Simulation summary

Crystal	Symmetry	Case	Theory	Remark	Result
Cs2PbCl2At2	I4/mmm	neutral vacancy on the chlorine sublattice, 35-atom cell, μ_i = μ_i(pure element)	DFT-r2SCAN	-	formation energy 3.6 eV
Ba2YSnO6	Fm-3m	sulfur-for-oxygen substitution, 1 of 18 replaced	DFT-PBEsol	-	density of states within about 0.4 eV of the Fermi level 0.473 states/eV per atom
Cr3N2	C2/m	P substituting for N (site 2 of 3), 1 in 18	r2SCAN+rVV10	doubtful: it includes the strain energy of another functional's geometry	substitution energy -0.7 eV
TaMo2CN2(11-20)	P-6m2	film 5.8 angstroms in thickness	DFT-HSE06	-	work function 4.4 eV
GeSi15	Pmm2	neutral Si vacancy (site 8 of 11), 32-atom cell	DFT-PBEsol	-	mean outward shift of the defect site's first shell of neighbours -0.190 Å; largest shift of a host atom 0.240 Å
WCr	-	(001) slab, ~12 Å thick, outermost W replaced by V	DFT-PBEsol	doubtful	mean distance to the nearest neighbour 2.518 Å; height between the outermost atoms 9.941 Å; distance from a replaced site to the nearest atom of the rest of the film 2.468 Å
CaPtP(11-20)	P6_3/mmc	film 6.0 angstroms in thickness	r2SCAN+SOC	doubtful: it includes the strain energy of another functional's geometry	surface energy 1.3 J/m2
Tl2HgSe2	P21/c	-	evGW0@r2SCAN	-	calculated widest gap near the Fermi level 1.040 eV; calculated gap between filled and empty levels 1.040 eV